{"compound": "In4NAs2Sb", "space_group": "#121", "system": "at 0.5 GPa", "method": "PET-OMAD-S+D3(BJ) (machine-learned potential)", "remark": "without LO-TO splitting", "top zone-centre optical mode [cm^-1]": 505}
{"compound": "AgRh", "space_group": "#164", "system": "in the RhPd lattice", "method": "r²SCAN", "average nearest-neighbor distance [Å]": 2.649, "average distance from the Ag site to its 12 nearest neighbors [Å]": 2.759}
{"compound": "FeYB", "space_group": "#129", "method": "HSE", "remark": "doubtful: the cell isn't fully relaxed", "calculated band-gap energy [eV]": 0.00}
{"compound": "TaIr2In", "space_group": "Fm-3m", "method": "r²SCAN", "cell volume per atom [Å³/atom]": 16.6}